YZr$_4$N$_4$ (space group I4/m), (310)-oriented surface | DFT-r2SCAN | workfunction 2.73 eV
lautite (CuAsS), (011)-oriented surface | DFT-PBEsol | workfunction 4.97 eV
SrCaAl4 (space group F-43m), (110) surface | DFT-r2SCAN | workfunction 3.59 eV
ScPd$_3$Sn (space group Cmcm), (010)-oriented surface | DFT-r2SCAN | workfunction 3.91 eV